Simulation summary

complex of one oxygen vacancy and 2 hydrogen atoms near the a-HfO$_2$/a-SiO$_2$ interface, 5.5 Å into the amorphous HfO2 from interface 1 | HISS (remark: one site in one model; not checked against measurements) | binding energy of 2 H relative to free atoms (positive = bound), in charge state +1 before and after: 4.46 eV | binding energy of 2 H relative to free atoms (positive = bound), in charge state 0 before and after: 6.48 eV | total binding energy with respect to 2 isolated H atoms (positive = stable), Fermi level at the a-HfO$_2$ conduction band edge: 6.48 eV
an O vacancy with added 2 H near the interface of amorphous ZrO2 on amorphous Al2O3, 0.1 Å into the amorphous Al2O3 from interface 1 | r2SCAN (remark: one site in one model; the defect moves or rebonds away from this site; not checked against measurements) | binding energy of 2 H relative to free atoms (positive = bound), in charge state +1 before and after: 3.44 eV | total binding energy with respect to 2 isolated H atoms (positive = stable), Fermi level at the a-ZrO$_2$ conduction band edge: 5.54 eV
V_O carrying 2 extra H atoms near the amorphous Al$_2$O$_3$/orthorhombic Hf$_{0.5}$Zr$_{0.5}$O$_2$(100) interface, 0.0 Å into the amorphous Al2O3 from interface 1 | HSE06 (remark: one site in one model; a lower structure may be missing; the passivant doesn't stay bonded at the defect; a nearby site is lower; a lower state of another sort isn't counted; its depth differs with its charge; not checked against measurements) | binding energy (positive if bound) relative to 2 free H atoms (Fermi level at the VBM of orthorhombic Hf0.5Zr0.5O2): 10.63 eV | binding energy (positive if bound) relative to 2 free H atoms (Fermi level at mid-gap of orthorhombic Hf0.5Zr0.5O2): 5.06 eV
Ga vacancy with added 2 H near the interface of SiO2 on the polar faces of GaN, 3.3 Å into the GaN from interface 1, the Ga face, (0001), of GaN against SiO2 | HSE06 (remark: one site in one model; a broken-symmetry spin state; not checked against measurements) | binding energy of 2 H relative to free atoms (positive = bound), in charge state +1 before and after: 9.42 eV
O vacancy with added 2 H near the interface of SiO2 on the polar faces of 4H-SiC, 3.1 Å into the amorphous SiO2 from interface 1, the Si face, (0001), of 4H-SiC against SiO2 | r2SCAN (remark: one site in one model; its depth differs with its charge; not checked against measurements) | binding energy of 2 H relative to free atoms (positive = bound), in charge state 0 before and after: 6.06 eV | binding energy (positive if bound) relative to 2 free H atoms (Fermi level at mid-gap of 4H-SiC): 6.06 eV | binding energy (positive if bound) relative to 2 free H atoms (Fermi level at the CBM of 4H-SiC): 6.06 eV
a regular Si-Si bond with added 2 H near the interface of SiO2 on Si0.75Ge0.25(001) strained to Si, 1.6 Å into the Si0.75Ge0.25 from interface 1 | HSE06 (remark: one site in one model; includes a wider rearrangement of the stack; its depth differs with its charge; not checked against measurements) | binding energy of 2 H relative to free atoms (positive = bound), in charge state 0 before and after: 4.29 eV | binding energy relative to 2 atomic H (positive if bound), E$_F$ = 0 at the Si$_{0.75}$Ge$_{0.25}$ VBM: 4.29 eV | binding energy w.r.t. 2 gas-phase H atoms (positive when bound), mid-gap Fermi level of Si$_{0.75}$Ge$_{0.25}$: 4.29 eV | binding energy vs. 2 free H atoms (bound if > 0), Fermi energy at the conduction-band minimum of Si$_{0.75}$Ge$_{0.25}$: 4.29 eV
V_O–2H complex near the Al$_2$O$_3$/GaN(0001) interface, 0.8 Å into the amorphous Al2O3 from interface 1, the Ga face, (0001), of GaN against Al2O3 | HSE06 (remark: one site in one model; a lower structure may be missing; not checked against measurements) | binding energy of 2 H relative to free atoms (positive = bound), in charge state +2 before and after: 5.09 eV | binding energy w.r.t. 2 gas-phase H atoms (positive when bound), mid-gap Fermi level of GaN: 5.09 eV
O vacancy with added 2 H near the interface of SiO2 on Si(001) (model 3), 5.6 Å into the amorphous SiO2 from interface 1 | HISS (remark: one site in one model; includes a wider rearrangement of the stack; the passivant doesn't stay bonded at the defect; its depth differs with its charge; not checked against measurements) | binding energy of 2 H relative to free atoms (positive = bound), in charge state +2 before and after: 3.34 eV
V_Ga + 2 H near the Al$_2$SiO$_5$/GaN(0001) interface, 3.5 Å into the GaN from interface 1, the Ga face, (0001), of GaN against Al2SiO5 | HISS (remark: one site in one model; not checked against measurements) | binding energy of 2 H relative to free atoms (positive = bound), in charge state 0 before and after: 9.72 eV | binding energy of 2 H relative to free atoms (positive = bound), in charge state -1 before and after: 9.99 eV | binding energy vs. 2 free H atoms (bound if > 0), Fermi energy at the conduction-band minimum of GaN: 7.11 eV
complex of one oxygen vacancy and 2 hydrogen atoms near the a-Hf$_{0.5}$Zr$_{0.5}$O$_2$/a-SiO$_2$ interface, 1.2 Å into the amorphous Hf0.5Zr0.5O2 from interface 1 | r2SCAN (remark: one site in one model; a nearby site is lower; a lower state of another sort isn't counted; a lower structure may be missing; the passivant doesn't stay bonded at the defect; its depth differs with its charge; not checked against measurements) | energy required to remove 2 H as free atoms, with E$_F$ at the VBM of amorphous Hf$_{0.5}$Zr$_{0.5}$O$_2$: 8.61 eV